YGaN2 (I41/amd), on the lattice of YAlN2; MS2 (remark: doubtful); hole mass (harmonic mean over directions): 0.632 m_e
ScLuSi2O7 (C2), biaxially strained by +1.6% in the (010) plane, cell otherwise fixed; GGA-PBEsol (remark: doubtful); hole mass (harmonic mean over directions): 2.696 m_e
Sn3N4 (I-43d); optB86b-vdW (remark: doubtful: the gap is so narrow that the bands may be inverted); hole mass (harmonic mean over directions): 1.799 m_e
CaSrSi (Pnma), (001)-plane biaxial strain: +1%; GGA-PBEsol; hole mass (harmonic mean over directions): 0.455 m_e; energy relative to the unstrained cell: 1.086 meV/atom; mean in-plane stress, positive in tension: 0.622 GPa
zincblende MgTe; GGA-PBE; hole mass (harmonic mean over directions): 0.417 m_e
KLaTi2O6 (P4/mmm), +1.5% biaxial strain in the (100) plane; GGA-PBE (remark: doubtful); hole mass (harmonic mean over directions): 1.132 m_e
InB7N8 (Imm2); LDA; hole mass (harmonic mean over directions): 0.808 m_e
Cd2Be2S3Se (Pmm2); MS2 (remark: doubtful); hole mass (harmonic mean over directions): 0.519 m_e